- SiO<sub>2</sub> on (001) silicon (model 2), Si atom (bonded to 2 O at 1.60 to 1.62 Å, 1 N at 1.72 Å and 1 Si at 2.39 Å; bonded to the added N; 0.6 Å into the Si from the interface) at a regular Si-Si bond with added H and NH2 (charge 0; 0.4 Å into the Si from the interface) in a stack: r2SCAN ΔSCF on HSE06 geometries (remark: atoms' shifts narrowly missed their lab check; one small model of the interface; the frozen core made Si's shifts 12% too large in test molecules) core-level Si 2p binding-energy shift (relative to the same atom without the defect) 0.43 eV